Computed values

an intermediate of the gas-phase ligand exchange Mo(CH2CHCH2)Cp(CO)2 + Al(CH3)2Cl → MoCpCl(CO)2 + Al(CH2CHCH2)(CH3)2 (singlet, with both the old and the new bonds) was studied in ωB97X-D3(BJ), where its Mo-C distance (bond that the reaction breaks) equals 2.35 Å, its Mo-C Mayer bond order (bond that the reaction breaks) equals 0.88, its Al-Cl distance (bond that the reaction breaks) equals 2.29 Å, its Al-Cl Mayer bond order (bond that the reaction breaks) equals 0.61, its Mo-Cl distance (bond that the reaction forms) equals 2.53 Å and its Mo-Cl Mayer bond order (bond that the reaction forms) equals 0.59.